Calculated properties

| crystal | space group | case | theory | cleavage energy [J/m2] |
|---|---|---|---|---|
| Mo1 Se1 Te1 | C2/m | atomically thin sheet, layer count 2 | PET-MAD-S 1.6+D3(BJ) (machine-learned potential) | 0.46 |
| 3R-MoSSe | - | atomically thin sheet, layer count 3 | DFT (LDA) | 0.37 |
| Ge1 S1 Se1 | P3m1 | atomically thin sheet, layer count 2 | PBEsol+D3(BJ) | 0.59 |
| O3 Sn2 Zn1 | P2_1/m | atomically thin sheet, layer count 2 | PBE+D3(BJ) | 0.37 |
| ordered W0.5Mo0.5S2 | Pm | atomically thin sheet, 1 monolayer | PBE+D3(BJ) | 0.54 |
| Bi2Sb2SeTe5 | C2/m | sheet, 2 layers | r2SCAN+D3(BJ) | 0.30 |
| Ga2TeSe | R3m | sheet, 3 layers | PBE+D3(BJ) | 0.34 |
| ordered InSe0.5S0.5 | P-3m1 | atomically thin sheet, 1 monolayer | PBE+D3(BJ) | 0.30 |